Calculated properties

RhNi4 (R-3m) by PET-OMat-S (machine-learned potential) → E$_{form}$ 0.1 eV/atom
orthorhombic Cu$_3$Zn (Pmmm, #47) by RPBE (remark: doubtful: it includes the strain energy of another functional's geometry) → E$_{form}$ 0.0 eV/atom [observed: Cu3Zn (phase not stated): formation enthalpy -30.1 kJ/mol (298 K)]
hexagonal hafnium(III) nitride (P6$_3$/mmc, #194) by PET-MAD-S 1.6 (machine-learned potential) → E$_{form}$ -1.6 eV/atom [observed: HfN (Fm-3m): formation enthalpy -369.3 kJ/mol (298 K)]
monoclinic K$_2$FeTe$_2$O$_6$ (C2/m, #12) by PBE+U → E$_{form}$ -1.7 eV/atom
monoclinic Ga$_2$Al$_2$N$_3$Sb (Pm, #6) by PET-MAD-S 1.6 (machine-learned potential) → E$_{form}$ -0.5 eV/atom
monoclinic NaCu$_7$O$_4$ (C2/m, #12) by MACE-MPA-0 (machine-learned potential) → E$_{form}$ -0.6 eV/atom
orthorhombic SnTi$_3$N$_4$Cl$_4$ (Cmm2, #35) by PET-OMat-S+D3(BJ) (machine-learned potential) → E$_{form}$ -1.3 eV/atom
rhombohedral BiScSTe$_2$ (R3m, #160) by DFT (LDA) → E$_{form}$ -0.9 eV/atom
SrNiPt (Imma) by DFT (PBEsol) → E$_{form}$ -0.5 eV/atom
MgZnSSe (P3m1) by DFT (PBE) → E$_{form}$ -1.0 eV/atom
trigonal FeCo$_2$ (P$\bar{3}$m1, #164) by MS2 (remark: doubtful: it includes the strain energy of another functional's geometry) → E$_{form}$ -0.1 eV/atom
Ga4PAs3 (P3m1) by DFT (r2SCAN) (remark: doubtful: it includes the strain energy of another functional's geometry) → E$_{form}$ -0.4 eV/atom
tetragonal Al$_5$P$_2$As$_2$Sb (I$\bar{4}$m2, #119) by MACE-MPA-0 (machine-learned potential) → E$_{form}$ -0.4 eV/atom
tetragonal Sr$_2$TaSnO$_6$ (P4/mmm, #123) by LAK (remark: doubtful: it includes the strain energy of another functional's geometry) → E$_{form}$ -2.8 eV/atom
trigonal CsRbSnF$_6$ (P$\bar{3}$m1, #164), P$\bar{3}$m1 site ordering, fraction of unlike pairs = 100% by DFT (LDA) → E$_{form}$ -2.9 eV/atom
cubic Au$_8$S (F$\bar{4}$3m, #216) by DFT (PBEsol) → E$_{form}$ 0.3 eV/atom
tetragonal GST-124 (I$\bar{4}$m2, #119) by rev-vdW-DF2 (remark: doubtful: it includes the strain energy of another functional's geometry) → E$_{form}$ 0.0 eV/atom [observed: GeSb2Te4 (layered tetradymite-like, R-3m): formation enthalpy -79.14 kJ/mol (298 K, silver-saturated, extrapolated from 455-505 K, EMF of galvanic cells)]
orthorhombic TiWO$_5$ (Pmn2$_1$, #31) by WC → E$_{form}$ -2.6 eV/atom
cubic palladium(IV) oxide (Fm$\bar{3}$m, #225) by DFT (PBE) (remark: doubtful) → E$_{form}$ -0.1 eV/atom
orthorhombic In$_3$NAs$_2$ (Imm2, #44) by DFT (PBEsol) → E$_{form}$ 0.0 eV/atom
trigonal Mo$_2$S$_2$SeTe (P3m1, #156) by PBE+D3(BJ) → E$_{form}$ -0.7 eV/atom
YSiGeNbO8 (I-4m2) by DFT (PBEsol) → E$_{form}$ -2.7 eV/atom
trigonal PbHgSeTe (P3m1, #156) by MACE-MPA-0 (machine-learned potential) → E$_{form}$ -0.2 eV/atom
Ge7Sn (P3m1) by DFT (LDA) (remark: doubtful: it includes the strain energy of another functional's geometry) → E$_{form}$ 0.0 eV/atom